Calculated properties

- amorphous In-Ga-Zn oxide (In:Ga:Zn = 3:1:1), O atom (bonded to 1 Ga and 2 Zn at 1.81 to 1.94 Å), defect-free, quenched sample 5: r2SCAN with semicore states (remark: such values missed their lab check; a learned potential made the glass) nuclear quadrupole coupling constant C_Q of ¹⁷O 4.78 MHz
- TaSi2 (P6222), vanadium diffusing by the vacancy mechanism, on Ta's site, paired with a vacancy of Ta: r²SCAN (remark: not checked against measurements) binding energy of the solute–vacancy pair (positive values mean binding) 0.08 eV
- Sr_i in amorphous Ta2O5, charge +2, Fermi level at mid-gap, mean over cells' lowest sites: DD-PBE0 on r2SCAN geometries (remark: not checked against measurements; a learned potential made the glass) incorporation energy relative to an isolated Sr atom -7.69 eV
- [TiO(C3H3O4)(H2O)3]+ in water, distorted octahedral, singlet, ligand bound by 2 carboxyl O, protonated at carboxyl O; ligand, in any protonation state: malonate: ωB97M-V/SMD//B3LYP-D4 with no outer waters IAO-derived charge on the titanium atom 1.42 e, IAO partial charge summed over the malonate ligand -0.49 e, q_IAO(O_oxo) -0.59 e, mean IAO partial charge on the H₂O ligands 0.22 e, most positive H atomic charge (IAO) 0.453 e
- GaN, Ca_Ga–P_N center, net spin 0 μB at charge +3 and 1 μB at charge +2, in a metastable form at charge +3: r²SCAN (remark: it has rearranged away from the named sites; one charge is never the lowest (negative U); the same atoms are lower as another defect; one charge would lose its carrier to a band) total mass-weighted distortion ΔQ (+3/+2) 1.93 amu^½ Å, max. atomic displacement, +3/+2 0.12 Å
- cubic Sc2O3, point defect Au_i: DD-RSH-CAM (remark: a lower state may be missing; spin-orbit coupling matters here, and is left out; less sure for a partly filled d or f shell; the host's gap may be too wide; this method missed its lab check) ε(3+/2+) − Ev 1.82 eV, Ec − ε(3+/2+) 5.46 eV, ε(2+/1+) − Ev 2.27 eV, Ec − ε(2+/1+) 5.00 eV, ε(1+/1-) − Ev 4.75 eV, Ec − ε(1+/1-) 2.53 eV
- clean Co(0001), reaction Mo(CO)6 → Mo(CO)5* + CO* (dissociative adsorption), 0.84 nm² cell: rev-vdW-DF2//r2SCAN+rVV10 (remark: not checked against measurements; the product has a lower form) reaction energy from separated reactants to product -2.65 eV
- 3C-SiC, Vac_Si–H_i center, in its lowest form at each charge: HSE (remark: the spin is unsure; not checked against measurements) ε(0/1-) − Ev 1.53 eV, pressure coefficient of ε(0/-1) − EV -6 meV/GPa, shift per unit pressure of the (0/-1) trap depth measured from the conduction band edge, EC − ET 4 meV/GPa
- Ni(iPr-amd)2 adsorbed on Ni/Si-terminated NiSi(111) precovered with 0.6 iPr-amd per nm², 1.54 nm² cell, iPr-amd: N,N'-diisopropylacetamidinate: rev-vdW-DF2 (remark: this method missed its lab check on clean surfaces; the surface itself rearranges; it binds differently on the clean surface) adsorption energy penalty vs. the clean surface (positive = weaker binding) 1.06 eV
- cubic Y2O3 (Ia-3), Ca_Y–N_O center, charge +1, spin 1/2, on the Y site with 6 O at a mean 2.28 Å, about C1 symmetry, nucleus: O with 4 Y at 2.27 to 2.33 Å, 2.89 Å from the atom with the most spin: r2SCAN on HSE06 geometries eQV_zz/h at the ¹⁷O nucleus -1.01 MHz, N↑ − N↓ in the atom's Voronoi cell 0.020 electrons
- corundum (Al2O3), Mg_Al–Vac_O center, net spin 1 μB at charge 0 and 0 μB at charge -1: HSE (remark: such values missed their lab check) luminescence band width at 0 K for capture of an electron by the defect with charge 0 0.77 eV, PL FWHM (0 K, hole capture, initial charge -1) 0.80 eV
- V2N (P-31m), Ca diffusing by the vacancy mechanism, on V's site, paired with a vacancy of V: r²SCAN (remark: this method missed its lab check) extrinsic diffusion activation energy (fixed vacancy concentration) 2.10 eV
- perovskite BaTiO3 with 1 Sc for Ti and 1 F for O in 8 formula units, lowest arrangement found, stress-free, space group Cm: r2SCAN+rVV10 (remark: not checked against measurements) maximum O displacement from the ideal position 0.10 Å, maximum F displacement from the ideal position 0.06 Å
- ZrSi2 (Cmcm), Mg diffusing by the vacancy mechanism, on Si's site, paired with a vacancy of Si, axes c < a < b: r²SCAN (remark: not checked against measurements) binding energy of the solute–vacancy pair (positive values mean binding) -0.15 eV
- reaction Mo((CH3)3CN)2(N(CH3)2)2* → Mo((CH3)3CN)2(CH3NCH2)(N(CH3)2)* + H* on Si-terminated tetragonal MoSi2(112) precovered with 4.8 H per nm², 1.65 nm² cell: optB88-vdW//rev-vdW-DF2 (remark: the same calculation in rev-vdW-DF2 missed its lab check on clean surfaces' barriers; the barrier may be far too high, as the path may not begin at the reactant's lowest pose; the surface itself rearranges; the layer rearranges into a higher form than its reference, and a lower one may exist) Ea from the adsorbed reactant 1.08 eV, transition-state energy relative to the gas-phase reactant -1.90 eV, ΔEa,app (covered − clean), with gas-phase reference states -0.03 eV
- α-cristobalite SiO2(101) with 4.9 single silanols per nm², Sb atom (in C4H10O2Sb; bonded to 2 O, and to O of the surface) of the adsorbed product of the step O-H* + Sb(OEt)3 → O-Sb(OEt)2* + EtOH, coverage 0.61 per nm²: HSE06 ΔSCF on r2SCAN+rVV10 geometries (remark: not checked against measurements; the product may have lower forms; less sure, as electrons probably drifted into a level that the hole pulls down) core-level Sb 3d5/2 binding-energy shift (relative to Sb bonded to 3 O in gaseous Sb(OEt)3) 0.24 eV